With vdW-DF3-opt2, we obtain for Sn substituting for As (site 2 of 2) in In4As3Sb in Pmm2 (1 in 12) (remark: doubtful: it includes the strain energy of another functional's geometry) a substitution energy E$_{sub}$ of 1.1 eV.